## orthorhombic Sc$_4$Bi$_3$Se (Cmmm, #65)
DFT-r2SCAN results
ω$_p$ (E ∥ a): 3.1 eV
Drude plasma frequency along b: 3.2 eV
c-axis plasma frequency: 3.3 eV